First-principles data

Formula & Space group & Method & ΔH$_f$ [eV/atom] \\
\hline
YAu2Sn2 & P21/m & r2SCAN meta-GGA & -0.52 \\